## CsCl-type TaMo
PBE results
density of states N(E) averaged over approximately E_F ± 0.2 eV: 0.632 states/eV per atom
average band velocity magnitude at E_F: 7.493 10⁵ m/s